{"formula": "Ga₃Al₅N₇As", "sg": "No. 8", "case": "zinc on the gallium site (site 1 of 3), substitution level 1/6", "xc": "r²SCAN", "unit-cell edge length a [Å]": 21.90, "lattice constant b [Å]": 3.178, "c-axis length [Å]": 5.640, "average distance from the dopant site to its 4 nearest neighbors [Å]": 2.083, "ΔV/V (per-atom volumes) [%]": -0.681}